Computed values

AgGeSiAsP2 [#1] by optB86b-vdW (remark: doubtful: it includes the strain energy of another functional's geometry) => mixing energy relative to AgGeSiP3 and AgGeSiAs3 in the Cm structure 5.654 meV/atom